Computed values

## Ba3Pd4P4 [C2/m]
r²SCAN results
elastic modulus c44: 30.1 GPa
elastic modulus c55: 42.6 GPa
elastic modulus c66: 36.3 GPa
elastic modulus c15: -1.8 GPa
elastic modulus c25: 2.3 GPa
elastic modulus c35: -1.9 GPa

## tetragonal Ti3Co [I-42m, no. 121]
r²SCAN results
total magnetic moment per atom: 0.00 μ_B/atom

## InTi2Cl8 [C2/m]
r²SCAN+U+rVV10 results
hole effective mass at 10° from the c axis: 11 m_0
hole effective mass at 10° from the normal to the bc plane: 43 m_0

## tetragonal FeCoIr2Be2Si2 [P-4m2, no. 115]
r²SCAN results
Fe 3d PDOS at EF (states/eV/Fe atom): 0.29
Co 3d PDOS at EF (states/eV/Co atom): 0.41
Ir 5d PDOS at EF (states/eV/Ir atom): 0.14
Si 3p PDOS at EF (states/eV/Si atom): 0.059